Q: What does r2SCAN give for Y2Rh5Zn2Ga [P4/mbm]?
A: The formation energy from the elements is -0.66 eV/atom.

Task: estimate the r2SCAN result for MgZn2-type TbOs₂ (remark: metallic, and in good metals electrons carry most of the heat).
Answer: K/G 4.70, longitudinal speed of sound 4.17 km s⁻¹, shear wave velocity 1.70 km s⁻¹, mean sound speed 1.92 km s⁻¹, Debye temperature θD 219 K and minimum lattice thermal conductivity 0.61 W m⁻¹ K⁻¹

Q: What does r2SCAN give for ZrFe₄Cu [F4̄3m, no. 216]?
A: The C11 is 218 GPa, the C12 is 109 GPa and the C44 is 93.1 GPa.

Task: estimate the r2SCAN result for Y₆RuIr₅ [Immm, no. 71].
Answer: interband ε2 at 0.5 eV 122, interband ε2 at 0.75 eV 69, interband ε2 at 1 eV 41, interband ε2 at 1.25 eV 25, interband ε2 at 1.5 eV 17 and interband ε2 at 2 eV 8.9

Task: estimate the r2SCAN result for the 119Sn Mössbauer parameters of In₂Sn₅ [Immm, no. 71].
Answer: ⟨δ⟩ relative to CaSnO₃ or SnO₂ 2.78 mm/s

Q: What does r2SCAN give for FeAl3 [P42/mnm]?
A: The Fe-site Vzz is 1.75 ×10²¹ V/m² and the ηQ(Fe) is 0.93.

Q: What does r2SCAN give for La₂CoP [Amm2, no. 38]?
A: The Fermi-level DOS projected onto La 5d orbitals (per eV per La atom) is 0.51, the Fermi-level DOS projected onto La 4f orbitals (per eV per La atom) is 0.062, the Fermi-level DOS projected onto Co 3d orbitals (per eV per Co atom) is 0.41 and the Fermi-level DOS projected onto P 3p orbitals (per eV per P atom) is 0.062.

Task: estimate the r2SCAN result for HfPtCu [Cmcm, no. 63].
Answer: (ρλ)_max (worst transport axis) 30.4 ×10⁻¹⁶ Ω m²

Task: estimate the r2SCAN result for MgRhCuGa [F4̄3m, no. 216].
Answer: unscreened intraband plasma energy 7.24 eV, lowest bulk plasmon energy 15.73 eV, plasmonic figure of merit −ε′/ε″ at 633 nm 0.71, solar absorptance of an opaque sample 31 %, daylight transmission at 10 nm thickness 47 % and interband ε2 averaged over 800–2500 nm 15

Task: estimate the r2SCAN+rVV10 result for TlYSn₂Cl₈ [P1̄, no. 2].
Answer: formation energy from the elements -1.67 eV/atom

Q: What does r2SCAN give for Pd₅PtSn₂ [Pbam, no. 55]?
A: The Fermi-level DOS projected onto Pd 4d orbitals (per eV per Pd atom) is 0.23, the Fermi-level DOS projected onto Pt 5d orbitals (per eV per Pt atom) is 0.31, the Fermi-level DOS projected onto Sn 5s orbitals (per eV per Sn atom) is 0.015 and the Fermi-level DOS projected onto Sn 5p orbitals (per eV per Sn atom) is 0.030.

Q: What does r2SCAN give for Ti₄CoCu [P4/mmm, no. 123]?
A: The optical reflectivity R at 450 nm is 53 %, the optical reflectivity R at 550 nm is 61 %, the optical reflectivity R at 633 nm is 59 % and the optical reflectivity R at 650 nm is 58 %.

Q: What does r2SCAN+U give for Cu₂Mn₂O₇ [Fdd2, no. 43]?
A: The calculated minimum direct energy gap is 0.90 eV.

Q: What does r2SCAN give for Pd₄InGa₃ [R3, no. 146]?
A: The Pd–Ga nearest-neighbor distance is 2.55 Å and the Pd–In nearest-neighbor distance is 2.68 Å.

Task: estimate the r2SCAN result for Y₂Fe₃CoSi₄ [P4̄m2, no. 115].
Answer: Si 3p electron count per atom (filled states) 3.1 and occupied Si 3p band centre relative to EF -3.47 eV

Task: estimate the r2SCAN result for MnPt₂Zn [P4/mmm, no. 123].
Answer: optical reflectivity R at 450 nm 51 %, optical reflectivity R at 550 nm 54 %, optical reflectivity R at 633 nm 59 % and optical reflectivity R at 650 nm 59 %

Q: What does r2SCAN give for NaCd(BF4)F2 [C2]?
A: The electron effective mass at 16° from [101] is 0.56 m0, the electron effective mass at 15° from [101̄] is 0.57 m0 and the electron effective mass along b is 1.0 m0.

Q: What does r2SCAN+U give for BaSn₂VF₈ [P1̄, no. 2]?
A: The mean Bader basin volume V_Bader of Ba is 24.3 Å3, the mean Bader basin volume V_Bader of Sn is 21.6 Å3, the mean Bader basin volume V_Bader of V is 11.0 Å3 and the mean Bader basin volume V_Bader of F is 14.6 Å3.

Task: estimate the r2SCAN+U result for alpha-Fe2O3 [R-3c].
Answer: pressure coefficient of the band gap dE_g/dP -0.1 meV/GPa, calculated ∂Eg/∂(ln V) 0.03 eV, calculated volume deformation potential of the minimum direct band gap 0.13 eV, volume dependence of the magnetic moment, ∂ln m/∂ln V 0.14 and bulk modulus 215 GPa
Experiment gives it a bulk modulus of 228 GPa (hematite, isothermal, pressure derivative assumed 4, XRD).

Q: What does r2SCAN give for Ba₇In₂P₂ [Cmmm, no. 65]?
A: The Ba 5p electron count per atom (filled states) is 6.0, the occupied Ba 5p band centre relative to EF is -14.49 eV, the In 5s electron count per atom (filled states) is 1.5, the occupied In 5s band centre relative to EF is -5.10 eV, the In 5p electron count per atom (filled states) is 3.0 and the occupied In 5p band centre relative to EF is -1.10 eV.

Task: estimate the r2SCAN+rVV10 shifted to the HSE06 gap result for Zn(NO₃)₂·2H₂O [P2₁/c, no. 14].
Answer: b-axis refractive index at 589 nm 1.54, refractive index at 589 nm approximately along c* 1.66 and RI at 589 nm (vibration direction 3° from a) 1.77

Q: What does HSE06 give for Cs₃SrAg₂(SCN)₇ [I4̄2m, no. 121]?
A: The calculated energy gap is 4.52 eV.

Q: What does r2SCAN+rVV10 give for C16H20Br4CdN6O8 [P-1]?
A: The C24 is -4.9 GPa, the C25 is 4.6 GPa, the C26 is 8.0 GPa, the C34 is -7.4 GPa, the C35 is 2.4 GPa and the C36 is -3.2 GPa.

Task: estimate the r2SCAN result for double perovskite Eu₂MgIrO₆.
Answer: DOS at the Fermi level 0.76 per eV per atom